Calculated properties

Task: estimate the r2SCAN-D4//ωB97X-D3(BJ) result for gaseous LuI (name: lutetium monoiodide) (remark: not checked against measurements; includes a large, rough spin-orbit shift; more diffuse functions might bind the anion more; probably a little low, as the bonds to iodine come out too short).
Answer: anion vertical detachment energy 0.68 eV

Q: What does CCSD(T)//ωB97X-D3(BJ) give for gaseous IrOBr4 (name: tetrabromooxoiridium) (remark: not checked against measurements; spin-contaminated)?
A: The anion vertical detachment energy is 4.72 eV.

Task: estimate the ωB97M-V//ωB97X-D3(BJ) result for gaseous Ni(N2) (name: (dinitrogen)nickel) (remark: not checked against measurements; an electronic state is unsure).
Answer: anion vertical detachment energy (anion consists of loosely bound fragments) 0.92 eV

Task: estimate the CCSD(T)//ωB97X-D3(BJ) result for gaseous Zr(NMe2) (name: (dimethylamido)zirconium) (remark: not checked against measurements; not a one-electron transition, so may not be a spectrum's first strong band).
Answer: anion vertical detachment energy 0.48 eV